* K1 Sc1 Se1 Te1(11-20) surface in R3m, 6.1 Å thick film: DFT (LDA) (remark: doubtful: it includes the strain energy of another functional's geometry) specific surface energy 0.6 J m-2
* Ba3 O6 Ti2(101) surface in I4/mmm, 11.7 Å thick film: HSEsol (remark: doubtful: it includes the strain energy of another functional's geometry) specific surface energy 0.9 J m-2
* Al5 Mn1 Rh6(010) surface in Cmmm, 12.6 Å thick film: DFT-HSE06 (remark: doubtful: it includes the strain energy of another functional's geometry) specific surface energy 2.3 J m-2
* Al1 In4 P5(100) surface in I-4m2, 8.2 Å thick film: PET-OMAD-S (machine-learned potential) specific surface energy 0.7 J m-2
* GaF3 in R-3c, (10-10) surface, 4.3 Å film: DFT-PBEsol (remark: doubtful: the cells may differ in a second way, such as a distortion that only some of them made, so their differences needn't come from the stated change) specific surface energy 0.4 J m-2
* Rh3 V1(111) surface in Pm-3m, 8.7 Å thick film: DFT-PBEsol specific surface energy 2.6 J m-2
* La1 S2 Y1(11-20) surface in R-3m, 3.9 Å thick film: DFT-HSE06 (remark: doubtful: it includes the strain energy of another functional's geometry) specific surface energy 1.1 J m-2
* BaNiRuGe2 in I-4m2, (100) surface, 8.1 Å film: BEEF-vdW (remark: doubtful: it includes the strain energy of another functional's geometry) specific surface energy 1.0 J m-2
* Cd4HgS3Te2 in Cm, (010) surface, 8.6 Å film: r2SCAN+D4 specific surface energy 0.4 J m-2
* Ba2Y2Bi2S in I4/mmm, (100) surface, 12.9 Å film: DFT-r2SCAN specific surface energy 0.6 J m-2
* Ag1 B1 S2(001) surface in C2/c, 4.6 Å thick film: DFT-PBEsol specific surface energy 0.4 J m-2
* Nb3Ir4Zn in P4/mmm, (110) surface, 4.0 Å film: PET-OMat-S (machine-learned potential) specific surface energy 2.3 J m-2
* YCo2BGe in I4mm, (100) surface, 7.4 Å film: DFT-HSE06 (remark: doubtful: it includes the strain energy of another functional's geometry) specific surface energy 2.1 J m-2
* C2 Si1 Ti1(100) surface in P-4m2, 14.3 Å thick film: DFT-r2SCAN specific surface energy 2.1 J m-2
* Au1 Cu4(110) surface in I4/m, 4.1 Å thick film: PET-OMat-S (machine-learned potential) specific surface energy 1.6 J m-2 [measured: Cu0.8Au0.2 (alloy): mean surface energy 1.16 J/m² (1123 K)]
* Cr1 N1(100) surface in I4/m, 11.2 Å thick film: SevenNet-l3i5 (machine-learned potential) specific surface energy 0.8 J m-2
* Hg1 Mg1 Te2(100) surface in Pmn21, 6.9 Å thick film: PET-MAD-S 1.6 (machine-learned potential) specific surface energy 0.3 J m-2
* YCuAs2 in I4/mmm, (100) surface, 3.9 Å film: DFT-HSE06 (remark: doubtful: it includes the strain energy of another functional's geometry) specific surface energy 1.0 J m-2
* Cd1 Ga1 Sb1 Se1(11-20) surface in R3m, 6.5 Å thick film: DFT-HSE06 specific surface energy 0.4 J m-2
* O7 Sc2 Zr2(010) surface in C2/m, 8.9 Å thick film: rigid-ion Morse (force field) specific surface energy 1.3 J m-2
* Ba3 La1 O4(110) surface in Pmn21, 11.5 Å thick film: optPBE-vdW (remark: doubtful: it includes the strain energy of another functional's geometry) specific surface energy 0.3 J m-2
* Al1 Ga3 N6 Sc2(100) surface in C2/m, 9.1 Å thick film: r2SCAN+SOC specific surface energy 2.2 J m-2
* Ba1 Mo3 Te3(0001) surface in P63/m, 6.8 Å thick film: PET-MAD-S 1.6 (machine-learned potential) specific surface energy 0.9 J m-2
* N5 Ti2 V2 Zr1(110) surface in I4/mmm, 4.2 Å thick film: DFT-PBEsol specific surface energy 1.3 J m-2
* Al1 Ga1 In3 Sb5(100) surface in Imm2, 6.8 Å thick film: r2SCAN+SOC (remark: doubtful: it includes the strain energy of another functional's geometry) specific surface energy 0.5 J m-2
* Al5 Co4 V1(110) surface in P4/mmm, 5.9 Å thick film: SevenNet-0 (machine-learned potential) specific surface energy 2.1 J m-2
* Hf2Au3 in P4/nmm, (100) surface, 5.3 Å film: r2SCAN+SOC (remark: doubtful: it includes the strain energy of another functional's geometry) specific surface energy 2.1 J m-2
* β-SrCN2 in R-3m, (10-10) surface, 5.7 Å film: DFT-HSE06 specific surface energy 1.0 J m-2
* CoCu2Al in R3m, (11-20) surface, 5.2 Å film: EAM (force field) specific surface energy 1.6 J m-2
* F6 Mo1 Na1(001) surface in Fm-3m, 4.2 Å thick film: SOGGA (remark: doubtful: it includes the strain energy of another functional's geometry) specific surface energy 0.1 J m-2
* Zr2ZnIn in Pmmm, (110) surface, 5.0 Å film: DFT-PBEsol specific surface energy 1.6 J m-2
* Nb1 O4 Sc1(110) surface in C2/m, 11.1 Å thick film: DFT-PBEsol specific surface energy 0.7 J m-2